Simulation summary

* InGaZnO4 (amorphous, quench rate = 270 K/ps), Zn atom (bonded to 4 O; 2.45 Å from the defect) at an O vacancy holding one H (charge +1; as H on metal; the missing O was bonded to 1 In, 1 Ga and 2 Zn; nearest metals Ga at 1.9 Å, In at 2.2 Å, Zn at 2.3 Å, Zn at 2.5 Å and Zn at 3.6 Å): r2SCAN (remark: not checked against measurements; a learned potential made the glass; includes a lasting rearrangement of the glass; without the cell's charged background, about 0.2 eV higher per unit of positive charge; with the core hole its sign may differ) initial-state Zn 1s core-level binding energy shift relative to the Zn average in the defect-free film -0.27 eV, change in the atom's initial-state Zn 1s binding energy on introducing the defect -0.21 eV